Computed values

According to SOGGA, Ca4TeO3 in Pm-3m, #221 (remark: doubtful: the cell and its end members may not have kept one structure) has an energy of mixing from CaO and CaTe in the Fm-3m structure of 681.7 meV/atom.